Simulation summary

formula; case; functional; remark; result
Ge(100)-p(2×2) (clean, buckled dimers); O atom (bonded to C, and to Ge of the surface) of intact adsorbed acetone, adsorption density 0.78 nm⁻²; HSE06 ΔSCF on r²SCAN+rVV10 geometries; not checked against measurements; core-level O 1s binding-energy shift (relative to O bonded to C in gaseous acetone) -2.78 eV
hydroxylated (0001) surface of hexagonal La2O3 with 10.0 OH groups per nm²; "surface O atom (bonded to 5 La; 3.3 Å below the adsorbate-free surface's top heavy atom) beside reacted XeF2 (split into Xe (with no bond to the surface) and 2 × F (on La)), adsorption density 0.83 nm⁻²"; HSE06 ΔSCF on r²SCAN+rVV10 geometries; "its lab check passed, but had no case like this; one of several forms of this termination; the surface is metastable, as it has a lower form; the substrate's O line converged slowly; other products may be lower; a little less sure, as it converged slowly"; O 1s core-level shift with respect to the substrate line -0.27 eV
Al2O3 on (001) silicon; "O atom (bonded to 1 H at 0.99 Å and 2 Al at 1.78 to 1.79 Å; bonded to the added H; 2.1 Å into the amorphous Al2O3 from the interface) at interstitial H (charge +1; 1.5 Å into the amorphous Al2O3 from the interface) in a stack"; r²SCAN ΔSCF on HSE06 geometries; "atoms' shifts narrowly missed their lab check; one small model of the interface"; XPS binding-energy shift of O 1s from the same atom's defect-free value 3.88 eV
4H-SiC(0001)/Al2O3 interface structure; "O atom (bonded to 4 Al at 1.87 to 2.20 Å; 4.7 Å from the defect's centre; 4.0 Å into the amorphous Al2O3 from the interface at the C face (000-1) of 4H-SiC) at an O vacancy (charge +2; 1.8 Å into the amorphous Al2O3 from the interface at the C face (000-1) of 4H-SiC) in a stack"; r²SCAN ΔSCF on HSE06 geometries; "atoms' shifts narrowly missed their lab check; one small model of the interface; includes a wider rearrangement of the stack; atoms move off their sites"; O 1s core-electron binding energy shift (ΔCEBE), zeroed at the interior average of the amorphous Al2O3 film without the defect 1.72 eV
non-crystalline HfO2 layer over a non-crystalline InGaZn4O7 underlayer; "O atom (bonded to 1 H at 0.99 Å and 3 Hf at 2.14 to 2.40 Å; bonded to the added H; 2.6 Å into the amorphous HfO2 from the interface) at interstitial H (charge +1; 1.8 Å into the amorphous HfO2 from the interface) in a stack"; PBEsol ΔSCF on HSE06 geometries; "atoms' shifts narrowly missed their lab check; one small model of the interface"; "XPS binding-energy shift of O 1s from the same atom's defect-free value 1.93 eV; O 1s core-level shift in the initial-state approximation, with respect to the same atom in the absence of the defect 1.28 eV; final-state term of ΔE_B(O 1s) relative to the same atom in the defect-free model 0.65 eV"
amorphous In-Ga-Zn oxide (In:Ga:Zn = 2:1:3); "O atom (neighbours Zn at 2.03 Å (which has 4 O), In at 2.10 Å (5 O), Zn at 2.17 Å (5 O), In at 2.17 Å (6 O); 3.36 Å from the defect) at an O vacancy (charge 0; the missing O was bonded to 2 In and 2 Zn; nearest metals Zn at 1.4 Å, In at 1.8 Å, Zn at 1.9 Å, In at 2.5 Å and In at 3.5 Å)"; r²SCAN ΔSCF; "not checked against measurements; a learned potential made the glass"; ΔBE(O 1s) relative to the O mean in the defect-free film -0.34 eV
amorphous In2O3; O atom (neighbours In at 2.11 Å (which has 6 O), In at 2.11 Å (6 O), In at 2.27 Å (6 O), In at 2.64 Å (6 O)), quenched, defect-free, sample ID 5; r²SCAN ΔSCF; "not checked against measurements; a learned potential made the glass"; ΔBE(O 1s) relative to the O mean in the defect-free film -0.13 eV
uncovered (0001) face of cobalt; "O atom (in C11H10Co2O5; bonded to C, and to Co of the surface; one of 3 alike) of the adsorbed product of the step CCTBA → CO* + C11H10Co2O5* (CCTBA dissociates at its Co-C bond), adsorption density 1.19 nm⁻²"; PBEsol ΔSCF on r²SCAN+rVV10 geometries; "not checked against measurements; the product may have lower forms"; ΔE_B(O 1s) + Φ(adsorbate-free surface), relative to gaseous Co2(CO)6(HC≡CtBu), O bonded to C -3.29 eV
a-In–Ga–Zn–O with cation ratio In:Ga:Zn = 4:1:1; "O atom (neighbours In at 2.05 Å (which has 5 O), In at 2.10 Å (6 O), In at 2.11 Å (5 O); 2.69 Å from the defect) at interstitial H (charge -1; as H on metal; nearest metals In at 1.8 Å, In at 2.1 Å, Zn at 3.0 Å, In at 3.1 Å and In at 3.4 Å)"; r²SCAN ΔSCF; "not checked against measurements; a learned potential made the glass; usually not the lowest form at this charge; without the cell's charged background, about 0.2 eV higher per unit of positive charge"; ΔBE(O 1s) relative to the O mean in the defect-free film -0.24 eV
a-In–Ga–Zn–O with cation ratio In:Ga:Zn = 1:4:1; O atom (neighbours Ga at 1.85 Å (which has 4 O), Ga at 1.98 Å (5 O), In at 2.20 Å (6 O), Zn at 2.24 Å (5 O)), quenched, defect-free, sample ID 3; LAK ΔSCF on r²SCAN geometries; "not checked against measurements; a learned potential made the glass"; ΔBE(O 1s) relative to the O mean in the defect-free film 0.47 eV
hydroxylated α-Al2O3(0001), with 15.3 bridging OH per nm²; "O atom (bonded to C and Hf; accepting an H bond from O; one of 4 alike) of intact adsorbed Hf(OEt)4, coverage 0.73 per nm²"; HSE06 ΔSCF on r²SCAN+rVV10 geometries; not checked against measurements; core-level O 1s binding-energy shift (relative to O bonded to C and Hf in gaseous Hf(OEt)4, a mean over 4 such atoms) -0.86 eV
(101)-oriented α-cristobalite SiO2 with 4.9 × 10¹⁴ surface Cl atoms/cm²; "O atom (in O3; bonded to O, and to Cl of the surface) of reacted O3 (turned into ClO3 (with Cl from the slab, on Si)), adsorption density 0.61 nm⁻²"; r²SCAN ΔSCF on r²SCAN+rVV10 geometries; "not checked against measurements; other products may be lower; less sure, as electrons probably drifted into a level that the hole pulls down"; "O 1s BE shift (reference: O attached to O in O3 vapor) -0.48 eV; final-state part of ΔBE(O 1s) vs. O bonded to O in O3(g) -2.16 eV"